First-principles data

When Nd2Se2S (space group Pnma) is calculated with r²SCAN+rVV10, the ρ_calc is 6.23 g/cm³ and the E_hull (compound itself excluded from the hull) is 3 meV per atom. We ran r²SCAN+rVV10 on a (021) slab of (CO2)(TeF6)2 (space group C2/m) and found that its ionization energy is 9.31 eV.